DFT results

## HfTiZnIn in P4mm
r2SCAN results
Curie point temperature: 151 K
mean-field ordering temperature: 264 K
Curie-Weiss temperature θCW: 264 K

## CsEuTaS4 in P21/m
r2SCAN+U results
Curie point temperature: 0.71 K
mean-field ordering temperature: 1.4 K
Curie-Weiss temperature θCW: 1.4 K
bandwidth of spin-wave excitations: 0.18 meV
spin wave stiffness D: 0.27 meV Å²
exchange stiffness parameter: 0.00 pJ/m

## Sc6MnZn5 in Immm
r2SCAN results
Curie point temperature: 224 K
mean-field ordering temperature: 284 K
Curie-Weiss temperature θCW: 284 K
bandwidth of spin-wave excitations: 77 meV

## TiFeGe in Pnma
r2SCAN results
Curie point temperature: 724 K
mean-field ordering temperature: 1120 K
Curie-Weiss temperature θCW: 1120 K
bandwidth of spin-wave excitations: 468 meV
spin wave stiffness D: 557 meV Å²
exchange stiffness parameter: 11 pJ/m

## MgNi4Ag in F-43m
r2SCAN results
Curie point temperature: 195 K

## Y2NiRu in Fm-3m
r2SCAN results
Curie point temperature: 168 K
mean-field ordering temperature: 207 K
Curie-Weiss temperature θCW: 206 K
bandwidth of spin-wave excitations: 641 meV

## Ti2BrCl3 in Pmn2_1
r2SCAN+U+rVV10 results
Curie point temperature: 30 K
mean-field ordering temperature: 73 K
bandwidth of spin-wave excitations: 29 meV

## Ca3EuBr8 in R-3m
r2SCAN+U results
Curie point temperature: 5.2 K
mean-field ordering temperature: 11 K
Curie-Weiss temperature θCW: 11 K
bandwidth of spin-wave excitations: 1.2 meV